| crystal | theory | shortest Ti–N bond length between adsorbate and surface [angstrom] | nearest-neighbour distance from adsorbate Ti to surface Ti [angstrom] | shortest N–Ti bond length between adsorbate and surface [angstrom] | d(Ti–N) in the adsorbate [angstrom] |
|---|---|---|---|---|---|
| TiN adsorbed on N/Ti-terminated TiN(100) | rev-vdW-DF2 | 1.92 | 2.74 | 1.89 | 1.73 |